Calculated properties

Fe2Sb2SeS in P-1 | HSE | excess enthalpy over a mechanical mixture of P21/c FeSbSe and P21/c FeSbS: 10.64 meV atom⁻¹